Relaxed structures from a DFT study of interstitial O at the C core of the basal 90° Shockley partial in SiC (P63mc)

They can include metastable forms and reference structures, such as a clean host or a free molecule. Learned potentials proposed many of the starting structures, and made any amorphous part.

The defect in the dipole's cell (C448OSi448), relaxed in r2SCAN:
897
Lattice="19.5527 -20.1928 -1.5565 17.7566 20.1928 1.5522 0 0 12.3107" pbc="T T T"
Si 8.918 -2.441 -0.113
C 17.58 -17.964 -0.012
Si 19.372 -17.342 -0.007
C 19.456 -15.449 -0.009
Si 15.94 -14.795 -0.01
Si 21.245 -14.824 -0.011
C 15.971 -12.904 -0.01
C 21.284 -12.921 -0.014
Si 14.207 -12.275 -0.01
Si 19.513 -12.287 -0.012
Si 24.854 -12.311 -0.022
C 14.205 -10.402 -0.01
C 19.52 -10.395 -0.011
C 24.866 -10.398 -0.016
Si 12.429 -9.793 -0.011
Si 17.742 -9.764 -0.01
Si 23.084 -9.756 -0.013
Si 28.433 -9.761 -0.02
C 12.409 -7.919 -0.014
C 17.719 -7.871 -0.01
C 23.075 -7.844 -0.011
C 28.442 -7.831 -0.011
Si 8.876 -7.366 -0.026
Si 14.168 -7.282 -0.009
Si 19.488 -7.24 -0.01
Si 24.857 -7.198 -0.01
Si 30.234 -7.204 -0.019
C 8.875 -5.521 -0.046
C 14.124 -5.403 -0.005
C 19.433 -5.349 -0.01
C 24.828 -5.286 -0.005
C 30.26 -5.287 -0.022
Si 10.631 -4.92 0.008
Si 5.405 -4.818 -0.011
Si 15.869 -4.746 -0.006
Si 21.199 -4.706 -0.011
Si 32.08 -4.688 -0.012
Si 26.618 -4.618 0.029
C 10.614 -3.103 0.047
C 5.486 -2.932 -0.006
C 15.764 -2.854 -0.002
C 21.083 -2.81 -0.015
C 32.163 -2.782 -0.016
Si 13.976 -2.254 0.006
Si 3.788 -2.24 0.018
Si 19.262 -2.196 -0.01
Si 24.641 -2.116 0.01
Si 30.375 -2.107 -0.029
C 13.763 -0.366 0.015
C 19.053 -0.311 -0.01
C 36.012 -0.303 -0.004
C 26.563 -2.684 0.09
C 4.056 -0.349 0.077
Si 5.937 0.236 0.127
Si 11.97 0.215 0.164
Si 27.171 0.536 0.369
Si 9.36 0.188 1.284
C 8.04 -3.065 1.413
Si 25.08 0.533 1.401
C 8.959 2.088 1.428
C 20.233 -17.98 1.535
C 22.121 -15.466 1.53
C 16.808 -15.432 1.528
Si 23.922 -14.852 1.521
Si 18.586 -14.808 1.528
C 13.327 -12.883 1.53
C 18.624 -12.911 1.527
C 23.955 -12.939 1.519
Si 16.858 -12.281 1.527
Si 22.18 -12.295 1.524
C 11.55 -10.413 1.53
C 16.86 -10.397 1.528
C 22.191 -10.394 1.526
C 27.54 -10.407 1.519
Si 9.772 -9.814 1.528
Si 15.084 -9.776 1.529
Si 20.408 -9.761 1.527
Si 25.76 -9.754 1.522
C 9.762 -7.952 1.52
C 15.061 -7.892 1.528
C 20.39 -7.861 1.529
C 25.761 -7.831 1.528
Si 11.529 -7.338 1.537
Si 16.822 -7.255 1.529
Si 22.166 -7.225 1.528
Si 27.548 -7.187 1.532
C 6.243 -5.471 1.528
C 11.508 -5.484 1.547
C 16.769 -5.369 1.531
C 22.117 -5.33 1.529
C 27.556 -5.267 1.545
Si 8.014 -4.904 1.483
Si 13.235 -4.792 1.536
Si 18.524 -4.725 1.53
Si 23.891 -4.676 1.531
Si 29.384 -4.655 1.531
C 2.885 -2.873 1.549
C 13.156 -2.899 1.546
C 18.409 -2.831 1.529
C 23.774 -2.781 1.533
C 29.454 -2.758 1.533
Si 6.356 -2.369 1.549
Si 16.606 -2.215 1.536
Si 21.938 -2.175 1.529
Si 33.117 -2.172 1.528
C 16.389 -0.329 1.547
C 21.693 -0.292 1.525
C 33.361 -0.28 1.501
Si 19.895 0.329 1.532
Si 35.162 0.337 1.526
Si 29.927 0.395 1.524
C 14.383 2.179 1.53
C 19.728 2.221 1.533
C 24.913 2.385 1.549
Si 10.746 2.748 1.494
Si 5.184 2.793 1.546
Si 16.155 2.824 1.532
Si 21.472 2.865 1.535
Si 31.859 2.894 1.545
C 5.251 4.696 1.534
C 10.69 4.653 1.514
C 16.07 4.714 1.533
C 21.399 4.749 1.542
C 31.922 4.78 1.544
Si 7.059 5.306 1.504
Si 12.47 5.315 1.526
Si 17.84 5.357 1.537
Si 23.149 5.402 1.55
Si 28.428 5.457 1.549
C 7.079 7.229 1.521
C 12.445 7.227 1.532
C 17.799 7.252 1.54
C 23.12 7.281 1.548
C 28.427 7.321 1.544
Si 10.656 7.854 1.527
Si 16.014 7.872 1.537
Si 21.343 7.886 1.544
Si 26.651 7.912 1.55
C 10.659 9.773 1.536
C 16.008 9.767 1.541
C 21.328 9.763 1.543
C 26.643 9.772 1.542
Si 14.23 10.405 1.54
Si 19.558 10.396 1.543
Si 24.865 10.376 1.543
C 24.86 12.241 1.542
C 14.251 12.311 1.545
C 19.57 12.286 1.546
Si 16.04 12.932 1.546
Si 21.345 12.896 1.546
C 21.386 14.778 1.549
Si 11.377 -2.33 1.558
Si 27.661 -2.093 1.606
C 1.344 -0.317 1.554
Si 3.152 0.301 1.572
Si 14.568 0.287 1.571
C 3.354 2.193 1.554
C 30.084 2.288 1.559
Si 26.664 2.99 1.601
C 26.667 4.845 1.574
C 16.095 14.825 1.55
Si 17.89 15.45 1.552
C 18.004 17.346 1.559
Si 16.256 17.995 1.554
C 11.13 -0.438 1.659
C 28.156 -0.239 1.737
C 6.736 -0.535 1.778
C 8.251 -0.547 2.53
Si 8.791 -2.375 2.937
C 8.873 -5.498 3.038
Si 24.682 -2.12 3.042
C 24.411 -0.238 2.998
C 30.82 -0.248 3.015
Si 22.556 0.359 3.044
Si 7.938 2.721 2.976
C 7.954 4.644 3.023
Si 9.759 5.281 3.049
C 17.576 -17.964 3.067
Si 19.368 -17.341 3.071
C 19.454 -15.448 3.068
Si 15.951 -14.782 3.068
Si 21.243 -14.823 3.067
C 15.978 -12.897 3.068
C 21.283 -12.92 3.064
Si 14.21 -12.278 3.07
Si 19.512 -12.287 3.066
Si 24.855 -12.311 3.055
C 14.208 -10.406 3.069
C 19.52 -10.395 3.067
C 24.867 -10.398 3.062
Si 12.433 -9.8 3.07
Si 17.741 -9.766 3.068
Si 23.084 -9.756 3.064
Si 28.433 -9.758 3.06
C 12.419 -7.934 3.069
C 17.718 -7.873 3.068
C 23.075 -7.844 3.066
C 28.441 -7.829 3.071
Si 8.879 -7.353 3.056
Si 14.172 -7.285 3.068
Si 19.488 -7.241 3.068
Si 24.858 -7.199 3.066
Si 30.234 -7.204 3.073
C 14.131 -5.408 3.068
C 19.433 -5.351 3.069
C 24.831 -5.289 3.067
C 30.262 -5.287 3.083
Si 5.401 -4.825 3.077
Si 10.61 -4.849 3.064
Si 15.871 -4.746 3.071
Si 21.198 -4.708 3.068
Si 32.087 -4.695 3.074
Si 26.621 -4.62 3.074
C 10.559 -2.96 3.079
C 5.482 -2.947 3.092
C 15.768 -2.852 3.074
C 21.079 -2.815 3.067
C 32.182 -2.801 3.079
C 26.571 -2.688 3.077
Si 3.777 -2.25 3.092
Si 13.976 -2.247 3.084
Si 19.263 -2.198 3.068
Si 30.412 -2.111 3.07
C 3.966 -0.352 3.118
C 13.704 -0.364 3.131
C 19.049 -0.314 3.063
C 36.001 -0.301 3.077
Si 0.504 0.321 3.097
Si 17.253 0.314 3.071
Si 32.564 0.361 3.053
C 6.067 2.128 3.072
C 11.665 2.121 3.064
C 17.075 2.207 3.067
C 22.357 2.246 3.076
C 32.712 2.256 3.077
C 27.528 2.376 3.148
Si 2.489 2.83 3.095
Si 13.455 2.786 3.07
Si 18.83 2.845 3.069
Si 24.073 2.928 3.099
Si 34.487 2.871 3.078
Si 29.278 2.998 3.093
C 13.38 4.684 3.067
C 18.744 4.732 3.074
C 24.033 4.799 3.099
C 29.302 4.85 3.084
Si 15.16 5.339 3.073
Si 20.504 5.374 3.079
Si 25.785 5.443 3.107
Si 31.072 5.436 3.083
C 9.759 7.21 3.064
C 15.124 7.242 3.076
C 20.465 7.262 3.081
C 25.771 7.308 3.093
Si 7.979 7.864 3.063
Si 13.334 7.863 3.073
Si 18.685 7.879 3.079
Si 23.995 7.9 3.087
Si 29.311 7.916 3.084
C 13.333 9.77 3.078
C 18.672 9.766 3.081
C 23.982 9.765 3.083
Si 11.554 10.422 3.075
Si 16.899 10.401 3.08
Si 22.209 10.386 3.083
C 11.568 12.346 3.082
C 16.918 12.299 3.084
C 22.211 12.264 3.084
Si 18.698 12.918 3.085
Si 23.983 12.857 3.081
Si 13.366 12.953 3.082
C 18.751 14.808 3.09
C 13.411 14.853 3.085
Si 20.536 15.426 3.091
Si 15.221 15.469 3.088
C 15.327 17.367 3.09
Si 18.909 17.979 3.099
Si 5.758 0.236 3.159
Si 11.816 0.219 3.202
Si 27.877 0.564 3.443
Si 8.32 0.208 4.314
C 8.046 -3.018 4.522
Si 29.971 0.54 4.473
C 8.794 2.081 4.503
C 20.231 -17.978 4.61
Si 22.039 -17.359 4.614
C 22.121 -15.464 4.605
C 16.806 -15.434 4.607
Si 18.585 -14.809 4.608
Si 23.921 -14.849 4.597
C 13.324 -12.89 4.609
C 18.624 -12.912 4.606
C 23.955 -12.938 4.595
Si 16.858 -12.281 4.608
Si 22.179 -12.295 4.602
C 11.55 -10.414 4.608
C 16.86 -10.397 4.608
C 22.191 -10.394 4.604
C 27.538 -10.406 4.596
Si 9.773 -9.814 4.604
Si 15.084 -9.775 4.607
Si 20.409 -9.76 4.605
Si 25.76 -9.752 4.601
C 9.765 -7.952 4.593
C 15.061 -7.89 4.608
C 20.392 -7.859 4.606
C 25.76 -7.829 4.606
Si 11.527 -7.328 4.598
Si 16.823 -7.255 4.608
Si 22.169 -7.222 4.606
Si 27.543 -7.177 4.611
C 6.252 -5.469 4.608
C 11.506 -5.464 4.594
C 16.77 -5.37 4.609
C 22.124 -5.325 4.606
C 27.533 -5.243 4.624
Si 8.014 -4.878 4.572
Si 13.244 -4.799 4.607
Si 18.525 -4.725 4.608
Si 23.902 -4.669 4.605
Si 29.338 -4.604 4.608
C 2.885 -2.867 4.631
C 13.177 -2.917 4.612
C 18.412 -2.833 4.608
C 23.809 -2.766 4.596
C 29.336 -2.629 4.605
Si 11.407 -2.37 4.63
Si 6.367 -2.303 4.626
Si 16.614 -2.215 4.61
Si 21.95 -2.173 4.599
Si 33.127 -2.173 4.61
C 1.357 -0.317 4.646
C 16.419 -0.328 4.61
C 21.696 -0.293 4.575
C 33.361 -0.281 4.608
Si 14.616 0.292 4.616
Si 19.897 0.329 4.593
Si 35.16 0.338 4.619
Si 25.119 0.386 4.597
C 3.368 2.188 4.639
C 14.409 2.186 4.599
C 19.725 2.221 4.607
C 24.959 2.284 4.63
C 30.142 2.39 4.622
Si 10.684 2.695 4.571
Si 5.203 2.781 4.632
Si 16.17 2.83 4.605
Si 21.467 2.865 4.612
Si 31.893 2.937 4.618
C 10.655 4.629 4.592
C 5.257 4.687 4.615
C 16.078 4.719 4.61
C 21.396 4.75 4.617
C 26.664 4.832 4.649
C 31.942 4.809 4.62
Si 7.064 5.296 4.585
Si 12.454 5.302 4.602
Si 17.845 5.36 4.613
Si 23.143 5.415 4.626
Si 28.428 5.446 4.632
C 7.081 7.224 4.599
C 12.437 7.222 4.609
C 17.802 7.254 4.617
C 23.116 7.288 4.625
C 28.427 7.314 4.625
Si 10.653 7.861 4.604
Si 16.017 7.875 4.614
Si 21.341 7.889 4.621
Si 26.652 7.91 4.629
C 10.658 9.777 4.612
C 16.008 9.769 4.617
C 21.327 9.765 4.622
C 26.643 9.769 4.621
Si 14.231 10.409 4.616
Si 19.557 10.397 4.621
Si 24.867 10.378 4.621
C 24.863 12.247 4.619
C 14.251 12.315 4.62
C 19.568 12.286 4.624
Si 16.04 12.933 4.622
Si 21.343 12.895 4.624
C 16.094 14.827 4.626
C 21.382 14.775 4.629
Si 17.89 15.452 4.63
C 18.002 17.35 4.637
Si 16.252 17.996 4.632
Si 27.379 -2.064 4.672
C 6.577 -0.406 4.708
Si 3.177 0.297 4.675
Si 26.67 2.972 4.675
C 11.009 -0.54 4.8
C 26.894 -0.233 4.797
C 9.477 -0.558 5.511
Si 8.97 -2.388 5.985
C 17.58 -17.964 6.143
Si 19.372 -17.342 6.149
C 19.456 -15.448 6.146
Si 15.94 -14.795 6.145
Si 21.245 -14.824 6.145
C 15.971 -12.904 6.145
C 21.284 -12.92 6.142
Si 14.207 -12.275 6.146
Si 19.513 -12.287 6.144
Si 24.855 -12.31 6.134
C 14.205 -10.401 6.146
C 19.521 -10.395 6.144
C 24.866 -10.398 6.139
Si 12.429 -9.792 6.146
Si 17.742 -9.764 6.146
Si 23.084 -9.755 6.142
Si 28.433 -9.758 6.136
C 12.411 -7.917 6.145
C 17.719 -7.871 6.147
C 23.075 -7.844 6.145
C 28.441 -7.829 6.144
Si 8.882 -7.357 6.129
Si 14.17 -7.282 6.147
Si 19.489 -7.24 6.146
Si 24.857 -7.198 6.145
Si 30.234 -7.204 6.136
C 8.888 -5.509 6.105
C 14.128 -5.404 6.15
C 19.434 -5.349 6.147
C 30.26 -5.287 6.133
Si 10.641 -4.887 6.146
Si 5.405 -4.815 6.145
Si 15.873 -4.746 6.148
Si 21.2 -4.706 6.145
Si 32.081 -4.688 6.144
C 15.774 -2.854 6.15
C 21.085 -2.811 6.141
C 32.163 -2.782 6.14
Si 13.992 -2.249 6.149
Si 19.266 -2.197 6.146
Si 30.375 -2.107 6.127
C 19.063 -0.311 6.145
C 24.234 -0.262 6.101
C 30.642 -0.216 6.08
Si 12.01 0.24 6.131
Si 22.49 0.35 6.126
Si 32.497 0.372 6.126
C 11.702 2.135 6.091
C 17.08 2.208 6.146
C 22.348 2.245 6.148
Si 7.959 2.725 6.092
Si 13.477 2.808 6.123
Si 18.834 2.844 6.149
C 7.961 4.649 6.12
C 13.389 4.699 6.14
Si 9.758 5.301 6.125
Si 15.168 5.347 6.146
C 9.758 7.223 6.139
Si 7.977 7.868 6.141
Si 13.337 7.868 6.146
C 24.828 -5.285 6.15
Si 26.618 -4.618 6.185
C 10.651 -3.055 6.157
C 5.485 -2.93 6.152
C 26.563 -2.683 6.245
Si 3.786 -2.239 6.176
Si 24.641 -2.116 6.165
C 13.805 -0.357 6.15
C 4.05 -0.346 6.236
C 36.01 -0.303 6.152
Si 0.499 0.323 6.172
Si 17.256 0.315 6.15
C 6.103 2.141 6.189
C 32.7 2.257 6.156
C 27.516 2.353 6.227
Si 24.068 2.933 6.152
Si 29.27 2.946 6.176
Si 34.482 2.868 6.16
C 18.747 4.732 6.153
C 24.03 4.801 6.158
C 29.295 4.819 6.17
Si 20.506 5.374 6.157
Si 25.784 5.441 6.181
Si 31.065 5.424 6.161
C 15.128 7.248 6.152
C 20.466 7.262 6.16
C 25.77 7.307 6.17
Si 18.686 7.881 6.157
Si 23.995 7.9 6.165
Si 29.311 7.917 6.162
C 13.335 9.771 6.152
C 18.673 9.767 6.159
C 23.983 9.766 6.161
Si 11.556 10.418 6.154
Si 16.899 10.403 6.157
Si 22.21 10.388 6.161
C 11.574 12.335 6.16
C 16.917 12.301 6.161
C 22.214 12.266 6.162
Si 18.698 12.92 6.163
Si 23.988 12.86 6.159
Si 13.369 12.951 6.162
C 13.417 14.85 6.167
C 18.75 14.809 6.168
Si 20.535 15.429 6.17
Si 15.224 15.468 6.167
C 15.334 17.365 6.171
Si 18.91 17.98 6.181
Si 5.928 0.242 6.295
Si 27.17 0.536 6.525
Si 9.426 0.211 7.351
C 8.071 -3.031 7.535
Si 8.027 -4.879 7.624
C 11.205 -0.407 7.619
Si 25.079 0.533 7.557
C 8.99 2.103 7.565
Si 10.771 2.804 7.612
C 20.233 -17.979 7.691
C 22.122 -15.466 7.686
C 16.808 -15.431 7.684
Si 23.923 -14.852 7.677
Si 18.586 -14.807 7.684
C 13.327 -12.882 7.685
C 18.624 -12.911 7.683
C 23.955 -12.939 7.675
Si 16.857 -12.28 7.683
Si 22.18 -12.295 7.68
C 11.549 -10.412 7.686
C 16.86 -10.396 7.683
C 22.191 -10.394 7.681
C 27.54 -10.408 7.674
Si 9.773 -9.809 7.684
Si 15.084 -9.775 7.685
Si 20.409 -9.761 7.683
Si 25.761 -9.754 7.678
C 9.764 -7.945 7.674
C 15.061 -7.891 7.685
C 20.39 -7.861 7.685
C 25.761 -7.831 7.683
Si 11.528 -7.324 7.688
Si 16.822 -7.254 7.686
Si 22.167 -7.225 7.684
Si 27.548 -7.187 7.688
C 6.255 -5.46 7.68
C 11.507 -5.46 7.694
C 16.769 -5.367 7.688
C 22.117 -5.33 7.685
C 27.556 -5.267 7.701
Si 13.24 -4.783 7.686
Si 18.524 -4.724 7.686
Si 23.891 -4.676 7.687
Si 29.384 -4.655 7.687
C 2.885 -2.872 7.705
C 13.169 -2.89 7.69
C 18.409 -2.831 7.686
C 23.774 -2.781 7.689
C 29.454 -2.758 7.688
Si 6.372 -2.359 7.694
Si 11.407 -2.293 7.675
Si 16.608 -2.214 7.691
Si 21.938 -2.175 7.686
Si 33.116 -2.172 7.684
C 1.343 -0.317 7.711
C 16.407 -0.327 7.697
C 21.693 -0.292 7.682
C 33.36 -0.28 7.657
Si 3.151 0.302 7.731
Si 14.605 0.3 7.697
Si 19.896 0.33 7.69
Si 35.162 0.337 7.682
Si 29.927 0.395 7.68
C 3.355 2.194 7.71
C 14.408 2.194 7.672
C 19.728 2.222 7.69
C 30.084 2.288 7.714
C 24.912 2.385 7.705
Si 5.185 2.796 7.704
Si 16.173 2.834 7.681
Si 21.472 2.865 7.691
Si 31.859 2.894 7.7
C 5.252 4.698 7.691
C 10.692 4.692 7.655
C 16.079 4.723 7.687
C 21.399 4.749 7.697
C 26.667 4.845 7.729
C 31.922 4.78 7.7
Si 7.061 5.306 7.662
Si 12.478 5.337 7.677
Si 17.847 5.362 7.69
Si 23.149 5.403 7.706
Si 28.427 5.457 7.705
C 7.08 7.23 7.678
C 12.448 7.241 7.685
C 17.803 7.256 7.694
C 23.12 7.281 7.704
C 28.427 7.32 7.7
Si 10.655 7.86 7.684
Si 16.019 7.88 7.691
Si 21.343 7.887 7.699
Si 26.651 7.913 7.706
C 10.658 9.777 7.692
C 16.009 9.772 7.695
C 21.329 9.764 7.699
C 26.643 9.773 7.699
Si 14.23 10.407 7.695
Si 19.558 10.397 7.698
Si 24.867 10.38 7.699
C 24.865 12.247 7.697
C 14.251 12.312 7.7
C 19.57 12.287 7.701
Si 16.04 12.932 7.701
Si 21.345 12.897 7.701
C 16.094 14.826 7.706
C 21.386 14.779 7.705
Si 17.89 15.451 7.708
C 18.002 17.347 7.716
Si 16.255 17.996 7.71
Si 27.661 -2.092 7.762
Si 26.664 2.99 7.757
C 6.756 -0.526 7.923
C 28.156 -0.239 7.892
C 8.293 -0.524 8.635
Si 11.96 0.38 9.04
Si 8.806 -2.354 9.076
C 11.738 2.233 9.127
Si 7.95 2.707 9.132
C 17.576 -17.963 9.223
Si 19.368 -17.341 9.227
C 19.454 -15.447 9.223
Si 15.951 -14.781 9.223
Si 21.243 -14.823 9.222
C 15.978 -12.896 9.223
C 21.283 -12.92 9.219
Si 14.209 -12.277 9.225
Si 19.512 -12.287 9.222
Si 24.857 -12.313 9.211
C 14.206 -10.403 9.224
C 19.52 -10.395 9.222
C 24.868 -10.4 9.217
Si 12.431 -9.795 9.223
Si 17.741 -9.765 9.223
Si 23.085 -9.757 9.22
Si 28.433 -9.759 9.216
C 12.416 -7.926 9.221
C 17.718 -7.872 9.224
C 23.076 -7.845 9.222
C 28.442 -7.83 9.227
Si 8.883 -7.341 9.208
Si 14.17 -7.281 9.223
Si 19.487 -7.24 9.224
Si 24.858 -7.2 9.222
Si 30.234 -7.204 9.229
C 8.879 -5.479 9.186
C 14.127 -5.401 9.224
C 19.432 -5.35 9.225
C 24.831 -5.289 9.223
C 30.262 -5.287 9.238
Si 5.407 -4.82 9.229
Si 10.615 -4.823 9.212
Si 15.868 -4.741 9.227
Si 21.197 -4.707 9.224
Si 32.087 -4.695 9.23
Si 26.621 -4.62 9.229
C 5.494 -2.943 9.239
C 10.577 -2.91 9.217
C 15.757 -2.844 9.231
C 21.077 -2.815 9.223
C 32.182 -2.801 9.235
C 26.571 -2.688 9.233
Si 3.785 -2.248 9.243
Si 13.962 -2.239 9.235
Si 19.26 -2.197 9.226
Si 24.682 -2.12 9.198
Si 30.412 -2.111 9.225
C 19.045 -0.313 9.223
C 36.001 -0.301 9.233
C 24.41 -0.238 9.154
C 30.82 -0.248 9.17
Si 17.247 0.316 9.233
Si 22.555 0.36 9.201
Si 32.564 0.361 9.208
C 6.073 2.129 9.224
C 17.075 2.21 9.225
C 22.356 2.246 9.233
C 32.711 2.256 9.233
Si 13.497 2.848 9.202
Si 18.83 2.847 9.227
Si 34.486 2.871 9.233
Si 29.278 2.998 9.249
C 7.962 4.636 9.177
C 13.404 4.726 9.218
C 18.745 4.733 9.23
C 29.302 4.85 9.239
Si 9.766 5.278 9.207
Si 15.175 5.36 9.227
Si 20.504 5.375 9.235
Si 31.072 5.436 9.238
C 9.761 7.21 9.222
C 15.132 7.256 9.231
C 20.465 7.263 9.237
C 25.77 7.309 9.248
Si 7.98 7.863 9.22
Si 13.338 7.868 9.23
Si 18.686 7.881 9.235
Si 23.995 7.902 9.243
Si 29.311 7.917 9.24
C 13.334 9.773 9.234
C 18.673 9.767 9.237
C 23.983 9.768 9.238
Si 11.554 10.422 9.232
Si 16.9 10.403 9.236
Si 22.211 10.389 9.238
C 11.568 12.346 9.238
C 16.918 12.3 9.239
C 22.216 12.269 9.239
Si 18.699 12.919 9.241
Si 23.989 12.866 9.235
Si 13.366 12.954 9.238
C 18.751 14.808 9.246
C 13.411 14.853 9.241
Si 20.537 15.427 9.246
Si 15.221 15.469 9.244
C 15.327 17.367 9.246
C 3.977 -0.351 9.27
C 13.715 -0.342 9.255
Si 5.776 0.238 9.31
Si 0.504 0.322 9.253
C 27.528 2.376 9.303
Si 2.49 2.83 9.251
Si 24.073 2.929 9.254
C 24.032 4.8 9.255
Si 25.784 5.443 9.263
Si 18.91 17.98 9.256
Si 27.877 0.564 9.598
O 10.747 0.126 10.126
Si 8.373 0.189 10.481
Si 29.971 0.54 10.628
C 9.763 -7.949 10.747
C 11.499 -5.456 10.749
Si 8.015 -4.877 10.723
C 8.054 -3.017 10.671
C 21.693 -0.293 10.731
C 8.796 2.071 10.668
Si 10.701 2.644 10.698
C 10.667 4.604 10.743
Si 7.069 5.29 10.739
C 20.232 -17.978 10.764
Si 22.04 -17.36 10.768
C 22.121 -15.465 10.759
C 16.806 -15.434 10.762
Si 23.922 -14.851 10.751
Si 18.585 -14.809 10.763
C 13.324 -12.889 10.764
C 18.623 -12.912 10.762
C 23.955 -12.939 10.75
Si 16.857 -12.28 10.763
Si 22.18 -12.295 10.757
C 11.55 -10.412 10.762
C 16.859 -10.396 10.763
C 22.191 -10.394 10.759
C 27.54 -10.411 10.751
Si 9.772 -9.812 10.758
Si 15.084 -9.773 10.762
Si 20.409 -9.76 10.761
Si 25.761 -9.755 10.756
C 15.06 -7.889 10.763
C 20.392 -7.859 10.762
C 25.761 -7.83 10.761
Si 11.525 -7.324 10.751
Si 16.821 -7.254 10.763
Si 22.169 -7.223 10.761
Si 27.544 -7.178 10.766
C 6.253 -5.468 10.762
C 16.767 -5.367 10.764
C 22.124 -5.325 10.762
C 27.534 -5.243 10.779
Si 13.24 -4.795 10.765
Si 18.522 -4.724 10.764
Si 23.902 -4.669 10.76
Si 29.338 -4.604 10.763
C 2.89 -2.867 10.783
C 13.158 -2.904 10.774
C 18.404 -2.83 10.764
C 23.808 -2.766 10.752
C 29.336 -2.629 10.76
Si 11.367 -2.422 10.839
Si 6.374 -2.301 10.776
Si 16.602 -2.212 10.769
Si 21.948 -2.172 10.755
Si 33.127 -2.173 10.765
Si 27.38 -2.064 10.828
C 6.598 -0.407 10.848
C 1.361 -0.317 10.799
C 16.392 -0.324 10.77
C 33.361 -0.281 10.763
Si 3.183 0.296 10.826
Si 14.58 0.306 10.781
Si 19.892 0.329 10.751
Si 35.159 0.338 10.774
Si 25.12 0.386 10.753
C 3.37 2.187 10.793
C 14.399 2.197 10.753
C 19.722 2.221 10.765
C 24.96 2.284 10.786
C 30.142 2.39 10.777
Si 5.207 2.778 10.785
Si 16.167 2.832 10.764
Si 21.465 2.865 10.768
Si 31.893 2.937 10.774
Si 26.67 2.972 10.83
C 5.26 4.685 10.77
C 16.078 4.722 10.765
C 21.396 4.751 10.774
C 26.664 4.832 10.805
C 31.942 4.809 10.775
Si 12.457 5.301 10.756
Si 17.846 5.361 10.771
Si 23.143 5.415 10.781
Si 28.427 5.446 10.788
C 7.083 7.22 10.755
C 12.439 7.221 10.764
C 17.803 7.255 10.773
C 23.116 7.289 10.78
C 28.427 7.314 10.781
Si 10.655 7.856 10.761
Si 16.019 7.878 10.772
Si 21.341 7.89 10.777
Si 26.652 7.912 10.784
C 10.658 9.775 10.769
C 16.009 9.771 10.775
C 21.327 9.766 10.776
C 26.643 9.772 10.775
Si 14.231 10.409 10.773
Si 19.557 10.397 10.776
Si 24.868 10.382 10.776
C 14.251 12.315 10.777
C 19.57 12.287 10.779
C 24.867 12.253 10.773
Si 16.04 12.933 10.778
Si 21.345 12.897 10.779
C 16.094 14.827 10.782
C 21.386 14.777 10.783
Si 17.89 15.452 10.785
C 18.002 17.35 10.792
Si 16.252 17.996 10.788
C 26.894 -0.233 10.953
C 10.827 -0.665 11.289
C 9.361 -0.633 11.866
C 30.642 -0.216 12.235
Si 7.956 2.717 12.248
C 24.234 -0.262 12.256
Si 0.5 0.323 12.325
Si 17.238 0.315 12.31
Si 22.491 0.35 12.28
Si 32.497 0.372 12.281
C 6.101 2.135 12.343
C 11.687 2.094 12.266
C 17.07 2.207 12.306
C 22.348 2.245 12.303
C 32.7 2.257 12.312
Si 13.463 2.792 12.287
Si 18.828 2.843 12.307
Si 24.068 2.933 12.308
Si 29.27 2.946 12.331
Si 34.482 2.868 12.315
C 7.963 4.641 12.277
C 13.382 4.686 12.297
C 18.744 4.73 12.31
C 24.03 4.801 12.313
C 29.295 4.819 12.325
Si 9.766 5.273 12.28
Si 15.162 5.34 12.302
Si 20.504 5.373 12.313
Si 25.784 5.441 12.336
Si 31.065 5.425 12.316
C 9.762 7.206 12.296
C 15.125 7.242 12.307
C 20.465 7.261 12.315
C 25.77 7.307 12.324
Si 7.981 7.86 12.296
Si 13.335 7.862 12.304
Si 18.685 7.88 12.313
Si 23.994 7.9 12.319
Si 29.311 7.918 12.317
C 13.335 9.768 12.309
C 18.673 9.766 12.315
C 23.983 9.766 12.314
Si 11.556 10.416 12.309
Si 16.899 10.402 12.314
Si 22.21 10.388 12.315
C 11.574 12.334 12.316
C 16.918 12.3 12.317
C 22.214 12.267 12.317
Si 18.699 12.92 12.318
Si 23.988 12.861 12.314
Si 13.369 12.951 12.318
C 13.416 14.85 12.323
C 18.752 14.809 12.323
Si 20.538 15.429 12.324
Si 15.224 15.468 12.322
C 15.334 17.365 12.327
Si 18.913 17.98 12.334
C 27.516 2.353 12.382
